charge-compensated Tm-doped tetragonal Hf₀.₅Zr₀.₅O₂ (P42/nmc) with Tm on 12.5% of cation sites and vacancies on 3.12% of O sites, stress-free, one quasi-random Hf14Zr14Tm4O62 cell
functional: r²SCAN
remark: not checked against measurements; the tetragonal cell is distorted, and is tetragonal only on average
orientationally averaged ε_∞: 4.79

Y-substituted m-phase Hf₀.₂₅Zr₀.₇₅O₂ (P21/c) with an Y cation fraction of 6.25% and a compensating O-vacancy fraction of 1.56%, stress-free, one quasi-random Zr23Hf7Y2O63 cell
functional: r²SCAN
remark: not checked against measurements
orientationally averaged ε_∞: 4.69

charge-compensated Ho-doped tetragonal ZrO₂ (P42/nmc) with Ho on 6.25% of cation sites and vacancies on 1.56% of O sites, stress-free, one quasi-random Zr30Ho2O63 cell
functional: LDA
remark: not checked against measurements
orientationally averaged ε_∞: 5.52

tetragonal (P42/nmc) ZrO2 with Y on 3.12% of the cation sites, Gd on 3.12% of the cation sites and compensating vacancies on 1.56% of the O sites, stress-free, one quasi-random Zr30YGdO63 cell
functional: PBEsol
remark: not checked against measurements
orientationally averaged ε_∞: 5.51

monoclinic (P21/c) Hf0.5Zr0.5O2 with Ga on 6.25% of the cation sites and P on 6.25% of the cation sites, stress-free, one quasi-random Hf14Zr14Ga2P2O64 cell
functional: r²SCAN+rVV10
remark: not checked against measurements
orientationally averaged ε_∞: 4.54

tetragonal P42/nmc Hf₀.₅Zr₀.₅O₂ co-doped with Sc on 3.12% of cation sites and H on 1.56% of anion sites, stress-free, one quasi-random Zr16Hf15ScO63H cell
functional: LDA
remark: not checked against measurements
orientationally averaged ε_∞: 5.43

Ta,N-codoped polar orthorhombic Hf₀.₅Zr₀.₅O₂ (Pca2₁) with Ta on 12.5% of cation sites and N on 6.25% of anion sites, stress-free, one quasi-random Hf14Zr14Ta4O60N4 cell
functional: PBEsol
remark: not checked against measurements
orientationally averaged ε_∞: 5.72

ZrO₂:(Ga,V) in the polar Pca2₁ phase, on 9.38% and 9.38% of cation sites respectively, stress-free, one quasi-random Zr26Ga3V3O64 cell
functional: r²SCAN+rVV10
remark: not checked against measurements; the polar phase is strongly distorted
orientationally averaged ε_∞: 5.24

ZrO₂:(Sc,W) in the polar Pca2₁ phase, on 6.25% and 3.12% of cation sites respectively, stress-free, one quasi-random Zr29Sc2WO64 cell
functional: HSE06
remark: not checked against measurements
orientationally averaged ε_∞: 4.71

monoclinic (P21/c) HfO2 with Ho on 12.5% of the cation sites and compensating vacancies on 3.12% of the O sites, stress-free, one quasi-random Hf28Ho4O62 cell
functional: LDA
remark: not checked against measurements
orientationally averaged ε_∞: 4.85

HfO₂:(Sr,Ta) in the polar Pca2₁ phase, on 6.25% and 12.5% of cation sites respectively, stress-free, one quasi-random Hf26Ta4Sr2O64 cell
functional: LDA
remark: not checked against measurements
orientationally averaged ε_∞: 5.23

ZrO₂:(Sc,Mo) in the polar Pca2₁ phase, on 12.5% and 6.25% of cation sites respectively, stress-free, one quasi-random Zr26Sc4Mo2O64 cell
functional: r²SCAN+rVV10
remark: not checked against measurements
orientationally averaged ε_∞: 5.20

monoclinic (P21/c) Hf0.25Zr0.75O2 with La on 6.25% of the cation sites and compensating vacancies on 1.56% of the O sites, stress-free, one quasi-random Zr23Hf7La2O63 cell
functional: r²SCAN+rVV10
remark: not checked against measurements
orientationally averaged ε_∞: 4.81

tetragonal (P42/nmc) HfO2 with Ca on 6.25% of the cation sites and W on 6.25% of the cation sites, stress-free, one quasi-random Hf28Ca2W2O64 cell
functional: PBEsol
remark: not checked against measurements; the tetragonal cell is distorted, and is tetragonal only on average
orientationally averaged ε_∞: 5.18

monoclinic (P21/c) ZrO2 with Sr on 6.25% of the cation sites and Nb on 12.5% of the cation sites, stress-free, one quasi-random Zr26Nb4Sr2O64 cell
functional: LDA
remark: not checked against measurements
orientationally averaged ε_∞: 5.44

monoclinic HfO₂ (P21/c) alloyed with Sc and Mo at 12.5% and 6.25% of the metal sites, respectively, stress-free, one quasi-random Hf26Sc4Mo2O64 cell
functional: r²SCAN
remark: not checked against measurements
orientationally averaged ε_∞: 4.82